{"formula": "ZrRhGa", "sg": "P-62m", "case": "(10-10) surface, 12.5 Å film", "xc": "r²SCAN+SOC", "theoretical band-gap energy [eV]": 0.00}
{"formula": "RhRu₄Ti₅", "sg": "P4/mmm, no. 123", "case": "(110)-oriented surface, film thickness 6.5 Å", "xc": "DFT (PBEsol)", "theoretical band-gap energy [eV]": 0.00}